r2SCAN run on hexagonal ordered Zr0.5Ti0.5N in #187 (remark: doubtful: it includes the strain energy of another functional's geometry) finished: ΔEf = -1.84 eV per atom
PET-MAD-S 1.6 (machine-learned potential) run on orthorhombic copper monoselenide in #59, free-standing 2D crystal, 1 layer (remark: doubtful: it includes the strain energy of another functional's geometry) finished: ΔEf = -0.04 eV per atom
SevenNet-0 (machine-learned potential) run on rhombohedral ordered Mg2AsBr0.75Cl0.25 in #166 finished: ΔEf = -0.95 eV per atom
SCAN run on monoclinic IrPdPt2Si4 in #6 (remark: doubtful: it includes the strain energy of another functional's geometry) finished: ΔEf = -0.77 eV per atom
PET-MAD-S 1.6+D3(BJ) (machine-learned potential) run on BiSb3Se2Te4 in Cm, sheet, 1 layer finished: ΔEf = -0.19 eV per atom
rev-vdW-DF2 run on rhombohedral Cl6CrTi in #146 finished: ΔEf = -1.52 eV per atom
PBEsol run on tetragonal CN4Nb4 in #87 finished: ΔEf = -1.03 eV per atom
PBEsol run on trigonal ordered Ga0.5Al0.5Sb0.25P0.75 in #156 finished: ΔEf = -0.31 eV per atom
r2SCAN run on orthorhombic AuCuIn2 in #65 (remark: doubtful: it includes the strain energy of another functional's geometry) finished: ΔEf = -0.09 eV per atom
PBEsol run on rhombohedral ordered ZnSe0.2Te0.8 in #160 finished: ΔEf = -0.44 eV per atom
LDA run on WSiGe in Pmmn (remark: doubtful: it includes the strain energy of another functional's geometry) finished: ΔEf = -0.20 eV per atom
r2SCAN run on monoclinic C3GeSi3Sn in #6 finished: ΔEf = 0.27 eV per atom
PBEsol run on tetragonal ordered Sr0.5Ca0.5Au2O4 in #82 finished: ΔEf = -1.17 eV per atom
PBEsol run on W2Ta in P-3m1 (remark: doubtful: it includes the strain energy of another functional's geometry) finished: ΔEf = -0.08 eV per atom
rev-vdW-DF2 run on monoclinic ordered Sn0.5Ge0.5SSe in #6, free-standing 2D crystal, 1 layer (remark: doubtful: it includes the strain energy of another functional's geometry) finished: ΔEf = -0.18 eV per atom
PET-OMat-S (machine-learned potential) run on oP10-chromium tetraboride finished: ΔEf = -0.28 eV per atom